Formula	Case	Theory	Shortest Pd-N distance to the leaving group in the reactant geometry [Å]	Longest Pd-N contact to the leaving ligand before dissociation, in the reactant [Å]	Cumulative Wiberg-Mayer bond order of the leaving ligand to the remaining fragment	net Bader charge on the leaving group in the reactant [e]	Vertical electronic dissociation energy (unrelaxed fragments) [kJ mol⁻¹]
gas-phase reaction Pd(iPr-fmd)2 → Pd(iPr-fmd) + iPr-fmd	iPr-fmd: N,N'-diisopropylformamidinato	PBE0-D3(BJ)	2.044	2.076	0.85	-0.37	377